DFT-PBEsol run on AlInGa4P2Sb4 (#8) finished: density of states within about 0.4 eV of the Fermi level = 0.081 states/eV per atom, shear modulus (Hill average) = 29.56 GPa, Young's modulus (Hill average) = 75.34 GPa, highest zone-centre vibration of the computed cell = 340.2 cm⁻¹, energy of mixing from InGa2PSb2 and AlGa2PSb2 in the P3m1 structure = 0.588 meV/atom, Poisson's ratio (Hill average) = 0.274
optB88-vdW run on NbCu (#10) finished: density of states within about 0.4 eV of the Fermi level = 0.834 states/eV per atom
r2SCAN+rVV10 run on SnBi4O7 (#164) finished: density of states within about 0.4 eV of the Fermi level = 0.106 states/eV per atom
GAM run on Pd2Te2I3Br (#6) finished: density of states within about 0.4 eV of the Fermi level = 0.208 states/eV per atom